antiperovskite Mn3NiN [Pm-3m] by r²SCAN -> net spin moment 0.00 μB per atom
Co<sub>5</sub>H [#87] by r²SCAN -> net spin moment 1.51 μB per atom
PbIF [P4/nmm] by GGA-PBE -> net spin moment 0.00 μB per atom
HfTiNi<sub>2</sub>Si<sub>2</sub> [#31] by GGA-PBE -> net spin moment 0.00 μB per atom
SmScSi [#129] by GGA-PBE (remark: 4f moments left out) -> net spin moment 0.32 μB per atom
SiAs<sub>2</sub>O<sub>4</sub> [#84] by r²SCAN -> net spin moment 0.00 μB per atom
KLi<sub>2</sub>CuS<sub>2</sub> [#107] by r2SCAN+rVV10 -> net spin moment 0.00 μB per atom
LiCu<sub>3</sub> [#123] by GGA-PBEsol -> net spin moment 0.00 μB per atom
LiLaPtSn [#216] by GGA-PBE -> net spin moment 0.00 μB per atom
LiVO<sub>2</sub> [#63] by r2SCAN+U -> net spin moment 0.00 μB per atom
BaNdCuS3 [Cmcm] by GGA-PBE (remark: 4f moments left out) -> net spin moment 0.00 μB per atom
RhNbI<sub>7</sub> [#12] by r2SCAN+rVV10 -> net spin moment 0.00 μB per atom
BaCaZn<sub>2</sub> [#59] by r²SCAN -> net spin moment 0.00 μB per atom
double perovskite Sr₂MgUO₆ by r²SCAN -> net spin moment 0.00 μB per atom
NHS<sub>2</sub>F<sub>6</sub> [#44] by rev-vdW-DF2 -> net spin moment 0.00 μB per atom
HfTiN<sub>2</sub>Cl<sub>2</sub> [#10] by r2SCAN+rVV10 -> net spin moment 0.00 μB per atom